DFT results

formula & system & theory & length of the breaking Al-N bond in the transition state [Å] & ν_imag of the transition state (magnitude, slab frozen) [cm-1] & zero-point energy correction to the forward activation energy [eV] \\
\hline
reaction Al(Me-amd)I* → AlI* + Me-amd* on Al-terminated θ-CuAl2(001) & Me-amd: N,N'-dimethylacetamidinate & rev-vdW-DF2 & 2.68 & 43 & 0.00 \\